neutral 180° domain wall in SnS-type monolayer PbGeTe2 with Ge and Te on top and Pb and Te at the bottom, two domain walls in 10 unit cells, started at a row with the metal on top
functional: DFT (LDA)
remark: not checked against measurements; the wall may be at a saddle, and functionals differ widely
DW energy E_DW (negative if the striped state is preferred): 26.35 meV/Å
domain-wall width from the steepest row-to-row gradient: 8.3 Å
ratio of the peak polar displacement between domain walls to that of the monodomain layer: 0.99

uncharged 180° domain wall in an NbOI2-type monolayer of NbOFCl (Cl and F on alternate bridges, with the metals paired across Cl), started within a pair of chains, two walls per 2 cells
functional: DFT-PBEsol
remark: not checked against measurements; the wall may be at a saddle, and functionals differ widely
DW energy E_DW (negative if the striped state is preferred): -1.35 meV/Å
ratio of the peak polar displacement between domain walls to that of the monodomain layer: 1.04

neutral 180° domain wall in SnS-type monolayer PbSnTe2 with Sn and Te on top and Pb and Te at the bottom, started on a row with a lower metal, two walls per 10 cells
functional: r²SCAN+rVV10
remark: not checked against measurements; the walls overlap; the wall may be at a saddle, and functionals differ widely
DW energy E_DW (negative if the striped state is preferred): 6.15 meV/Å
ratio of the peak polar displacement between domain walls to that of the monodomain layer: 0.70